DFT results

compound  space group  functional  unit-cell edge length a [Å]  unit-cell parameter c [Å]  density ρ [g/cm^3]  average distance from each atom to its closest neighbor [Å]
Pd2NiSn  P4/mmm, no. 123  PBEsol  3.892  3.878  11.03  2.747